Computed values

r2SCAN on HSE06 geometries predicts that Au on Ga's site in wurtzite GaN in P63mc (charge -1, spin 1/2, about C3v symmetry, nucleus: Ga with 4 N at 1.88 to 1.96 Å, 3.21 Å from the atom with the most spin, mean of 6 alike) has a CQ(⁶⁹Ga) of -16.9 MHz and a site spin magnetisation (Voronoi-cell integration) of -0.001 electrons.
r2SCAN + Landauer transport gives Ru on the Cu site at the (112)[1-10] symmetric tilt grain boundary of θ-CuAl2 (solute coverage of 1.21 nm⁻²) (remark: this method missed its lab check on pure metals' clean boundaries; may include another fault beside the boundary; a lower structure may exist; may not be converged) a change in specific resistance relative to the clean grain boundary of 0.136 fΩ m², a resistance–area product (RA) of 0.724 fΩ m², a ⟨R⟩, average electron reflection probability of 41.9 % and an areal Landauer conductance of 0.5781 ×10¹⁵ S/m².
r2SCAN+rVV10//rev-vdW-DF2 predicts that SiF3(ads) → SiF2(ads) + F(ads) on clean Si-terminated ZrSi2(021), axes c < a < b (remark: the same calculation in rev-vdW-DF2 missed its lab check; the barrier may be too low, as DFT didn't follow the whole path) has an activation barrier relative to the adsorbed reactant of 1.27 eV.
LAK on r2SCAN geometries gives an In atom (bonded to 6 O; to 5 O without the defect; 2.56 Å from the defect) at interstitial H (charge -1; as a hydroxyl; nearest metals Zn at 2.6 Å, Zn at 2.6 Å, In at 2.6 Å, In at 2.6 Å and Ga at 2.7 Å) in In-Ga-Zn oxide (amorphous, 5:1:3 metal atomic ratio) (remark: such values missed their lab check, which had only other elements; a learned potential made the glass; metals trap two of the electrons, and in HSE06 such forms are almost never as stable as charge +1; includes a lasting rearrangement of the glass) a ¹¹⁵In quadrupolar coupling constant C_Q of -104 MHz.
rev-vdW-DF2 predicts that an ordered monolayer of the sulfonic acid C12H26O3S (R-SO3H → RSO3* + H*, R = dodecyl, H* on a surface anion) on uncovered β-Ga2O3 (010) surface (Γ = 2.91 molecules nm⁻², 2/cell) (remark: this kind of calculation missed its lab check; such changes were mostly too negative) has a change in work function after coating, taken as the vacuum-level step with band bending neglected of -0.47 eV.
HSE06 gives Al on Ge's site in free-standing monolayer GeSe (puckered) a charge state with the lowest formation energy at midgap EF of 0.00 e, a highest stable charge state of 1 e and a most negative stable charge state of -1 e.
ωB97M(2) with measured sublimation enthalpies and rev-vdW-DF2's formation energy of the solid predicts that the reaction 2 Co(acac)3(g) + 11 SiCl4(g) → Co2Si(s) + 10 SiCl2(g) + 9 C2H2(g) + 12 CO(g) + 24 HCl(g) (acac: acetylacetonate) (remark: the same calculation in ωB97M-V missed its lab check) has a change in enthalpy on reaction, ΔH, at 298 K of 66.40 eV.
DD-PBE0 on HSE06 geometries predicts that a pair made of a missing N atom and a Be atom occupying an Al lattice site (V_{N}–Be_{Al}) in aluminum nitride (charge -1, spin 1/2, about Cs symmetry, nucleus: N with 4 Al at 1.87 to 1.92 Å, 3.66 Å from the atom with the most spin, mean of 2 alike) has an isotropic hyperfine parameter A_iso of ¹⁴N of 3.47 MHz, a ¹⁴N anisotropic hyperfine constant b (A∥ = a + 2b) of 0.54 MHz and a site spin magnetisation (Voronoi-cell integration) of 0.013 electrons.